- PbH2 in Pnma: vdW-DF-C09 V/N 15.8 Å3/atom
- Al3P2As in P3m1, on the lattice of Ga3P2As: MACE-MPA-0 (machine-learned potential) K_0 88 GPa